compound, symmetry, theory, mean interband ε″ (800–2500 nm)
CaAuGe, "Pnma, No. 62", DFT-r2SCAN, 21